GGA-PBEsol predicts that Mn₂RuC₆N₆ (space group P3̄1m, trigonal) (remark: not the ground state) has a total magnetic moment per atom of 0.67 μ_B/atom.
HSE gives Sr₄SnGeO₈ (space group C2/m, monoclinic) a calculated energy band gap of 4.55 eV.
r²SCAN+D3(BJ) gives Se₃S (space group P1, triclinic) a highest Γ-point phonon frequency of the simulation cell of 411.7 cm⁻¹ and an enthalpy of mixing ΔH_mix with respect to pure C2221 sulfur and C2221 selenium of 15.89 meV per atom.
GGA-PBEsol predicts that SrPd₂Al₃ (space group P6/mmm, hexagonal) has a min. optical phonon freq. at Γ (imag. as negative) of 96.01 cm⁻¹.
GW (G0W0@HSE06) predicts that LaSc₂InN₄ (space group I4/mmm, tetragonal) has a calculated direct band gap of 1.102 eV.
HSE03 gives ordered ZnSe₀.₅Te₀.₅ (space group P4̄m2, tetragonal) (+1% uniaxial deformation along [001]) a calculated direct band gap of 1.740 eV. As measured, unstrained ZnSe0.5Te0.5 (alloy, F-43m) has a band gap of 2.3 eV.
vdW-DF-C09 predicts that Nb₂MoRu (space group Fm3̄m, cubic) has a DOS within ~0.2 eV of EF of 0.559 states/eV per atom and an avg. Fermi velocity vF of 3.659 10⁵ m/s.
HSE gives K2CdSnO4 (space group I-4) a calculated direct band gap of 3.151 eV.